Simulation summary

[DFT (r2SCAN)] PON (space group I212121): bulk modulus = 58 GPa [experiment: PON (cristobalite-type, I-42d): bulk modulus = 59.8 GPa (single crystal, 298 K, fourth-order Birch-Murnaghan fit to 55 GPa, single-crystal X-ray diffraction)]